At the DD-PBE0 on HSE06 geometries level, a complex of a substitutional Ge atom and a substitutional B atom in C (Fd-3m) (charge 0, spin 1/2, about C3v symmetry, nucleus: C with 4 C at 1.52 to 1.56 Å, 4.23 Å from the atom with the most spin, mean of 3 alike) shows an isotropic ¹³C hyperfine coupling a of 6.15 MHz, an axial ¹³C hyperfine coupling b (A∥ = a + 2b) of 2.49 MHz and a net spin on the atom (in its Voronoi cell) of 0.017 electrons. According to DFT-PBEsol, H diffusion along the coincidence interface of W(001) with TiN(001) (8:9 lattice match, 45° rotation, strains of -0.2% and -0.2% in TiN) (remark: the same calculation in r2SCAN missed its lab check; an idealized interface) has a migration barrier of the interstitial H (along [010]) of 0.55 eV and a migration barrier of the interstitial H (along [-100]) of 0.55 eV.